Crystal; System; Method; Remark; Result
bare W(110); "HfCl4 adsorbed on a full inhibitor layer of thiophene (bound by thiophene → C4H4S*; 2.7 per nm²), less one molecule per cell,, 1.48 nm² cell"; transition-state theory on r2SCAN+rVV10; "not checked against measurements; with estimated vibrations"; "molecular desorption activation energy from the local Arrhenius slope at 250 °C 2.59 eV; log10 of the desorption prefactor of the molecularly adsorbed species in s⁻¹ at 250 °C 18.3; log10 of the molecular desorption rate constant in s⁻¹ at 150 °C -12.6; log10 of the molecular desorption rate constant in s⁻¹ at 250 °C -6.7; log10 of the molecular desorption rate constant in s⁻¹ at 350 °C -2.7"
amorphous SiO2 with 4.1 OH/nm²; "HfCl4 adsorbed on a full inhibitor layer of trimethoxy(phenyl)silane (bound by SiPh(OMe)3 + H* → SiC8H11O2* + CH4O; 2.1 per nm²), 1.45 nm² cell"; transition-state theory on r2SCAN+rVV10; "not checked against measurements; one patch of a glass that a learned potential made; the slab has a lower form; with estimated vibrations"; "molecular desorption activation energy from the local Arrhenius slope at 250 °C 1.47 eV; log10 of the desorption prefactor of the molecularly adsorbed species in s⁻¹ at 250 °C 18.8; log10 of the molecular desorption rate constant in s⁻¹ at 150 °C 1.3; log10 of the molecular desorption rate constant in s⁻¹ at 250 °C 4.6; log10 of the molecular desorption rate constant in s⁻¹ at 350 °C 6.9"
bare Ru(0001) slab; "tetrakis(dimethylamido)hafnium adsorbed on a full inhibitor layer of pyridine (bound by pyridine → pyridine*; 2.5 per nm²), 1.57 nm² cell"; transition-state theory on optB88-vdW//r2SCAN+rVV10; "not checked against measurements; with estimated vibrations"; "molecular desorption activation energy from the local Arrhenius slope at 250 °C 0.94 eV; log10 of the molecular desorption rate constant in s⁻¹ at 150 °C 7.9; log10 of the molecular desorption rate constant in s⁻¹ at 250 °C 10.0; log10 of the molecular desorption rate constant in s⁻¹ at 350 °C 11.5"
a-Si3N4 with 4.3 NH2/nm² and 4.3 NH/nm²; methoxo(methyl)bis(methylcyclopentadienyl)hafnium adsorbed, 1.16 nm² cell; transition-state theory on HSE06-D3(BJ)//r2SCAN+rVV10; "not checked against measurements; one patch of a glass that a learned potential made; the slab has a lower form"; "molecular desorption activation energy from the local Arrhenius slope at 250 °C 1.09 eV; log10 of the molecular desorption rate constant in s⁻¹ at 150 °C 6.7; log10 of the molecular desorption rate constant in s⁻¹ at 250 °C 9.2; log10 of the molecular desorption rate constant in s⁻¹ at 350 °C 10.9; log10 of the molecular desorption rate constant in s⁻¹ at 450 °C 12.0"